Simulation summary

Q: What does r2SCAN+rVV10 give for one V atom on a free-standing octahedral (1T) SnS₂ monolayer missing one S atom from its upper face (adsorbed from above)?
A: The net Bader charge of V is 1.19 e, the μ_V (Hirshfeld) is 1.27 μ_B, the total magnetic moment is 1 μ_B, the nearest-neighbor V–S distance is 2.19 Å and the nearest-neighbor V–Sn distance is 2.64 Å.

Q: What does DFT-r2SCAN give for an extra V atom in amorphous Ti42C17N41 (relaxed from the largest voids, mean over sites) (remark: a learned potential made the glass)?
A: The QTAIM charge of V at the equilibrium position is 1.44 e, the volume assigned to vanadium at rest by Bader partitioning of the charge density is 9.8 Å3, the magnetic moment of V at rest is 1.20 μ_B and the nearest-neighbour distance from V at its equilibrium position is 2.01 Å.